DFT results

## amorphous SiO2 with 4.1 OH per nm², carrying the product of O-H* + Mo(cht)(CO)3 → O-Mo(CO)3(cht·H)*, reaction Mo(CO)3(cht·H)* + H2 → MoH(CO)3* + cht·H2, surface cell area 1.45 nm²
r²SCAN+rVV10 results
remark: one patch of a glass that a learned potential made; the slab has a lower form
length of the new Mo-H bond in the product: 1.74 Å

## amorphous WO3 with 4.1 OH per nm² (a model of tungsten's native oxide), carrying the product of Mo(CO)6 → Mo(CO)5* + CO, reaction Mo(CO)5* + H2 → Mo(CO)4(H2)* + CO, surface cell area 1.46 nm²
r²SCAN+rVV10 results
remark: one patch of a glass that a learned potential made; the precursor's own reaction is doubtful; the reference surface relaxed to a lower form
length of the new Mo-H bond in the product: 2.01 Å